{"formula": "SrCaCoN2", "sg": "C2/m", "xc": "r²SCAN", "remark": "with a gain too small to trust", "spin-spiral period [Å]": 12, "deviation from collinearity of the nearest mutually rotated spins in the spin spiral [deg]": 74, "turn angle per unit length of the magnetic spiral [° per nm]": 297}
{"formula": "TiLi3CsS4", "sg": "P-43m", "xc": "HSEsol", "calculated minimum direct energy gap [eV]": 4.25, "calculated fundamental gap including spin–orbit effects [eV]": 3.91, "mass density [g cm⁻³]": 2.23, "formation energy with respect to competing phases [meV/atom]": 57}